Calculated properties

We ran HSE12s on the (11-20) surface of Fe5Co (P-3m1) (4.0 Å film) and found that its magnetization M is 2.9 μ_B/atom. We ran DFT (PBEsol) on the (11-20) surface of KMnSbI6 (P312) (15.1 Å film) and found that its ionization potential (IP) is 5.6 eV. When Sr2CuO2F2 (Fmmm) is calculated with PBEsol+DMFT (remark: doubtful: the run may have ended in a false, metastable or unconverged electronic or spin state), the long-time d-shell moment in the paramagnet (maximum over sites) is 0.228 μ_B, the highest instantaneous on-site magnetic moment of the d electrons is 0.773 μ_B and the ratio of the quasiparticle effective mass to the band mass is 1.929. When InSb2AlAs4 (I-4) is calculated with PBEsol+D3(BJ), the mean density of states in a window of roughly ±0.4 eV centred on EF is 0.464 states/eV per atom.